GaMnN2 (I-42d, No. 122) by r2SCAN meta-GGA => atomic volume 11.5 Å³ per atom
GeSc2Y (P21/c, No. 14) by r2SCAN meta-GGA (remark: the magnetic order is undecided) => total magnetic moment per atom 0.33 μB/atom